Crystal  Symmetry  System  Theory  Minimum optical phonon frequency ω_min at the Γ point (imaginary modes negative) [cm-1]
ordered AlP0.4As0.4Sb0.2  No. 160  -  r2SCAN  49.75
TiGe  No. 187  in the SnGe lattice  PET-OMat-S (machine-learned potential)  -46.15